Simulation summary

| formula | space group | case | functional | remark | result |
|---|---|---|---|---|---|
| a shorted capacitor of polar (Pca21) ZrO2 (001) between Si-ended NiSi2(001) electrodes | - | 8 cation planes thick, fluorite-type NiSi2 strained to fit the film, abrupt single-domain model, polarization counted from cubic fluorite | PBEsol on r2SCAN+rVV10 geometries | the same calculation in r2SCAN+rVV10 missed its lab check; the electrode is strained by up to 5.8%; an electrode reconstructed; includes any change in the interface's bonding | Φ_n(P away from electrode) − Φ_n(P toward electrode) -0.01 eV |
| 4H polytype of SiC (P6₃mc) in which tellurium occupies 0.781% of the carbon sites (3.8×10²⁰ dopants per cm³) | - | periodic array of neutral dopants, hexagonal site beside 4 Si, at the undoped r2SCAN lattice, site symmetry m, no SOC | LAK on r2SCAN geometries | not checked against measurements | calculated intrinsic band gap of the host material 3.008 eV |
| hydroxylated rutile SnO2(110), with 4.7 terminal OH and 4.7 bridging OH per nm² | - | Sn atom (in C2H8NOSn; bonded to O and N, and to 3 O of the surface) of the adsorbed product of the step (O)2Sn(NMe2)2* + H2O → (O)2Sn(NMe2)(OH)* + HNMe2 (earlier: Sn(NMe2)4 binds at O-H and loses NMe2 as HNMe2, then the grafted group loses NMe2 as HNMe2 to another O-H), coverage 0.78 per nm² | r2SCAN ΔSCF on r2SCAN+rVV10 geometries | not checked against measurements; one NMe2 had taken a further hydrogen beforehand, which the equation doesn't show; the product may have lower forms | Sn 3d5/2 core-level shift vs. Sn bonded to 4 N in gas-phase tetrakis(dimethylamido)tin 1.05 eV; initial-state part of the Sn 3d5/2 shift (relative to Sn bonded to 4 N in gaseous Sn(NMe2)4) 1.74 eV; final-state (screening) part of the Sn 3d5/2 shift (relative to Sn bonded to 4 N in gaseous Sn(NMe2)4) -0.69 eV |
| zinc-blende indium(III) arsenide | F-43m | Nb_In, q = +1, 1 unpaired spin, without phonon-carrier scattering | r2SCAN + T-matrix and Boltzmann transport | this method missed its lab check on dopants that give free carriers; the defect's scattering is probably a little low; leaves out scattering by the defect's spin or reorientation; the host's gap nearly or wholly closes in this functional; sensitive to a small gap between the defect's levels | defect concentration for a 10% reduction in lattice thermal conductivity at room temperature 1.2e+19 cm^-3; defect concentration for a 50% reduction in lattice thermal conductivity at room temperature 2e+20 cm^-3 |
| Si–N bond cleavage in the silicon nitride cluster model Si(NHSiH3)(NH2)2-NH2 by two HF molecules in aqueous solution | - | 3 extra explicit H2O, [preassociated etchant] = 1 M, associative mechanism | LC-ωPBE-D3(BJ)/SMD//B3LYP-D4 | this method missed its lab check | G(reactant complex) − G(separated reactants) at 25 °C -15.9 kJ mol⁻¹; ΔG‡(TS1) vs. separated reactants (Si–F formation, 25 °C) -2.7 kJ mol⁻¹; ΔG of the first intermediate (adduct) vs. separated reactants at 25 °C -49.1 kJ mol⁻¹; G(INT2, adduct) − G(separated reactants) at 25 °C -49.4 kJ mol⁻¹; ΔG(TS2, 2 H transfers) vs. separated reactants at 25 °C -46.3 kJ mol⁻¹; Gibbs free energy change for forming the third intermediate (adduct) from the isolated reactants at 25 °C -80.4 kJ mol⁻¹ |
| Be-alloyed rock-salt ZnO containing 4 Be in place of Zn per 16 formula units | - | one special quasirandom structure, stress-free, space group P1, pseudo-cubic axes ordered a ≤ b ≤ c | LDA | not checked against measurements; the rock-salt cell is probably only metastable; the rock-salt cell is far from its ideal form; functionals give different forms of the rock-salt cell | lattice constant a 4.029 Å; b lattice parameter 4.165 Å; cell length c 4.679 Å; V per formula unit 19.62 Å^3; largest absolute difference between a cell angle and 90° 1.3 ° |
| I:CdS in the wurtzite (P6₃mc) phase at [I] = 1.2×10²¹ cm⁻³ (6.25% of the S sites) | - | neutral dopants in a periodic supercell, lattice constants fixed at the undoped r2SCAN+rVV10 values, without SOC | HSE06 on r2SCAN geometries | not checked against measurements | E_F − E_C 1.382 eV |
| amorphous phase of In-Ga-Zn-O with 3:2:1 cation stoichiometry | - | O atom (neighbours Ga at 1.83 Å (which has 4 O), Zn at 1.94 Å (4 O), In at 2.35 Å (6 O), In at 2.50 Å (6 O); 2.53 Å from the defect) at an O vacancy (charge +2; the missing O was bonded to 2 In and 1 Ga; nearest metals Ga at 2.3 Å, In at 2.5 Å, In at 2.6 Å, Zn at 2.9 Å and In at 3.1 Å) | r2SCAN with a full core hole | such values missed their lab check; a learned potential made the glass | O K-edge XANES onset shift (same atom, with defect minus without) -0.05 eV; ΔE_centroid (O K-edge XAS, relative to the same atom without the defect) -0.15 eV |
| α-quartz silicon dioxide | - | Zr_Si–Li_i center, N↑ − N↓ equivalent to 0 μB at q = +1 and 1 μB at q = 0 | HISS | such values missed their lab check | E_em^vert (e⁻ capture, initial q = +1) 0.83 eV; vertical photoionisation energy for electron release from charge state 0 3.49 eV; E_em for hole capture at q = 0 (vertical, if radiative) 5.48 eV; vertical photoionization energy for hole emission from charge state +1 8.14 eV |
| baddeleyite (zirconium oxide) | - | N_O–F_i center, charge -1, spin 1/2, on the O site with 3 Zr at a mean 2.09 Å, about C1 symmetry, nucleus: O with 3 Zr at 2.05 to 2.11 Å, 2.45 Å from the atom with the most spin | DD-PBE0 on HSE06 geometries | this charge is never the stable one; the sign means little, as η is near 1 | electric quadrupole interaction constant eQV_zz/h of O-17 0.63 MHz |
| the reaction Al(CH3)2Cl* → Al(CH3)Cl* + CH3* on Al-terminated Al3Ti(110) precovered with 8.6 Br per nm² | - | 1.4 nm² cell | RPBE//rev-vdW-DF2 | the surface itself rearranges; the layer rearranges into a lower form than its reference; the layer has a lower arrangement that the search missed; counts from the reactant's rearranged layer; the top may be too high, as its layer is in a higher form than the reactant's; may include a further rebuilding of the surface; a lower path, on which other bonds change too, may exist; only an estimate, as no saddle converged; the reactant is unbound in this method, so this means little | forward barrier E_a,fwd, referenced to the adsorbed reactant 5.29 eV |
| non-crystalline Ga2O3 | - | Ga atom (bonded to 5 O at 1.86 to 2.08 Å), no defects, quench #7 | HSE06 on r2SCAN geometries | such values missed their lab check; a learned potential made the glass | ⁷¹Ga quadrupolar coupling constant C_Q -21.0 MHz |
| titanium mononitride (TiN) | Fm-3m | (2 4 3) surface, stepped surface vicinal to N-ended (111), unreconstructed, first excited edge termination in PBEsol at mid-range μ, 2-fold coordinated N as least-coordinated atom, stoichiometric edge | r2SCAN+rVV10 on rescaled PBEsol geometries | not checked against measurements; a single point with large forces left, so relaxing it would change the energy; may include a rearrangement that the flat terrace's cell can't make | surface energy per unit area (chemical potentials midway between the pure elements' limits) 3.78 J/m2 |
| boron monoarsenide (BAs) | F-43m | Au_B at the As core of the 90° Shockley partial dislocation, Burgers vector 1/6⟨112⟩, line along ⟨110⟩, glide plane (111), core structure: glide set, with the double-period reconstruction, one defect per 13.5 Å of line | r²SCAN | - | shortest interatomic distance to Au at the core in charge state -2 2.38 Å; Löwdin atomic charge of Au at the dislocation core (defect charge state -2) 0.75 e; distance r from the core center, most stable site, charge state -2 0.2 Å; excess Voronoi cell volume in the defect-free core at its preferred segregation site (charge state -2) 1.2 % |
| ordered Hf0.5Zr0.5O2 | Pc | N_i, N↑ − N↓ equivalent to 1 μB at q = -2 and 0 μB at q = -3 | HSE06 | one charge is never the lowest (negative U); the same atoms are lower as another defect; such energies were too low in their lab check | E_em^vert (e⁻ capture, initial q = -2) 1.19 eV; vertical photoionisation energy for electron release from charge state -3 4.33 eV |
| N2O adsorbed on a Ru(0001) slab already carrying 3.1 Me-amd per nm² | - | 1.59 nm² cell, Me-amd: N,N'-dimethylacetamidinate | r2SCAN+rVV10//rev-vdW-DF2 | the same calculation in rev-vdW-DF2 missed its lab check on clean surfaces; an adsorbed state may be short-lived; the clean surface's cell may differ in width | ΔΔE_ads vs. clean surface (positive = weaker binding) -0.03 eV |
| Al(Me-amd)(CH3) adsorbed on Al/Cu-terminated θ-CuAl2(101) | - | Me-amd: N,N'-dimethylacetamidinate | rev-vdW-DF2 | this method missed its lab check | formation energy w.r.t. Al(s) + CH4(g) + NH3(g) + H2(g) 2.78 eV |
| polar Pca2_1 Hf0.5Zr0.5O2(001) slab between two ZrN(110) electrodes held at the same potential | - | 8 cation layers, ordered alloy, rock-salt ZrN strained to match the film, abrupt interfaces, single domain, polarization referenced to cubic fluorite | r2SCAN+rVV10 | not checked against measurements | avg. out-of-plane polar cation–anion offset (bulk) 0.29 Å |
| •N≡Ga2Al dangling bond with an added F, near the interface of Si3N4 on polar-face Al0.25Ga0.75N | - | 1.1 Å from the Si3N4/N-face Al0.25Ga0.75N(000-1) interface (interface 2), on the Al0.25Ga0.75N side | r²SCAN | one site in one model; the site was built around H, so may be tight; a lower structure may be missing; the passivant doesn't stay bonded at the defect; the defect moves or rebonds away from this site; its depth differs with its charge; not checked against measurements | binding energy of F relative to a free F atom (positive if bound), charge state -1 before and after binding 3.34 eV; energy cost of removing the bound F as a free atom with E_F at mid-gap of Al0.25Ga0.75N 3.34 eV; binding energy relative to an isolated F atom with the Fermi level at the conduction band minimum of Al0.25Ga0.75N (positive = bound) 4.54 eV |
| hexagonal lanthanum(III) oxide | - | Zn_La, charge 0, spin 1/2, about Cs symmetry, nucleus: La with 7 O at 2.34 to 2.80 Å, 2.8 Å from the atom with the most spin, mean of 2 alike | r2SCAN on HSE06 geometries | a lower, rearranged state exists; the isotropic part lacks core polarization | ¹³⁹La isotropic hyperfine coupling constant -11.4 MHz; anisotropic ¹³⁹La hyperfine coupling constant b (A∥ = a + 2b) -1.13 MHz |
| gaseous HfCl4(py) | - | name: tetrachloro(pyridine)hafnium | G0W0@ωB97X-D3(BJ)//ωB97X-D3(BJ) | not checked against measurements | E_B of occupied level 1 (numbered from the HOMO, degenerate levels grouped) 10.7 eV; E_B of occupied level 2 (numbered from the HOMO, degenerate levels grouped) 10.9 eV; E_B of occupied level 3 (numbered from the HOMO, degenerate levels grouped) 10.9 eV; E_B of occupied level 4 (numbered from the HOMO, degenerate levels grouped) 11.3 eV; E_B of occupied level 5 (numbered from the HOMO, degenerate levels grouped) 11.5 eV; E_B of occupied level 6 (numbered from the HOMO, degenerate levels grouped) 11.5 eV |
| diamond cubic elemental silicon | Fd-3m | Ge_Si–Te_Si center, charge +1, spin 1/2, about C3v symmetry, nucleus: Si with 4 Si at 2.35 to 2.36 Å, 10.06 Å from the atom with the most spin, mean of 3 alike | HSE06 | probably depends on the cell's size; sensitive to the k-mesh | atomic spin population (Voronoi partitioning) 0.005 electrons; PAW-sphere s spin population of the atom 0.002 electrons; spin-up minus spin-down p occupation in the atom's PAW sphere 0.001 electrons |
| Ge(100)-2×1 surface saturated with H–Ge–Ge–OH dimers, all oriented the same way within a row | - | Al atom (in C4H10AlO; bonded to O and C, and to 2 O of the surface) of the adsorbed product of the step O-H* + AlMe2(OiPr) → O-AlMe(OiPr)* + CH4, at a coverage of 0.78/nm² | HSE06 ΔSCF on r2SCAN+rVV10 geometries | not checked against measurements; the product may have lower forms | Al 2p3/2 XPS chemical shift with respect to Al bound to O and 2 C in gas-phase dimethylaluminium isopropoxide -1.65 eV |
| amorphous indium-gallium oxide (2:1 In:Ga) | - | O atom (neighbours Ga at 1.86 Å (which has 4 O), In at 2.10 Å (5 O), In at 2.14 Å (6 O)), no defects, quench #8, broadening = 1 eV, energy calibrated to expt. ZnO peak | r2SCAN with a full core hole | not checked against measurements; a learned potential made the glass | absolute height of the 1st of 3 peaks in the oxygen K-edge absorption spectrum 1.16 Mb; σ_abs at O K-edge peak 2 of 3 0.79 Mb; O K-edge XANES intensity at the top of peak 3 of 3 (as a cross section) 0.33 Mb |